With DFT (LDA), we obtain for Cd at the Al position (site 2 of 3) in Ga5Al3AsSb7 (#25) (sublattice concentration 1/6) (remark: doubtful: it includes the strain energy of another functional's geometry) a substitutional energy of 0.82 eV.